Formula & Space group & Functional & Result \\
\hline
ordered Hg$_{0.25}$Zn$_{0.75}$Se & P$\bar{4}$m2 & BLYP & C$_{13}$ 48.61 GPa; C$_{33}$ 76.62 GPa; C$_{44}$ 26.73 GPa; isotropic Poisson ratio (VRH) 0.344; polycrystalline longitudinal elastic wave velocity v$_l$ 3.757 km/s; speed of sound (shear waves, polycrystal) 1.832 km/s \\
SnVTa$_2$Se$_8$ & P3m1 & rev-vdW-DF2 & ρ$_{calc}$ 7.053 g/cc; mean NN distance 2.610 Å; lattice parameter along the a axis 3.562 Å; unit-cell edge length c 24.92 Å; Ta-site bond length averaged over the 6 nearest neighbours 2.622 Å \\